Simulation summary

At the r2SCAN level, a neutral gold antisite on the silver site (Au(Ag)) (next to 2 Ag, 1 Au, 5 Cu and 4 Sn) in Ag3AuCu8Sn4 (#8) (32-atom host supercell) shows a density of states within about 0.4 eV of the Fermi level of 0.275 states/eV per atom.
At the PBEsol level, a neutral germanium antisite on the silicon site (Ge(Si)) in CoGeIrSi (#4) (32-atom host supercell) shows a density of states within about 0.4 eV of the Fermi level of 0.444 states/eV per atom.
At the PBEsol level, palladium replacing platinum (Pd(Pt)) in CoCuPt2 (#47) (25% Pd-doped) shows a density of states within about 0.4 eV of the Fermi level of 0.961 states/eV per atom, a spin polarisation near the Fermi level of -50.82 %, a net spin moment of the cell of 5.209 μB and a largest spin moment on one atom of 1.992 μB.
According to LAK, V substituting for Ta in rock-salt TaC (Fm-3m) (1 in 16) has a density of states within about 0.4 eV of the Fermi level of 0.312 states/eV per atom.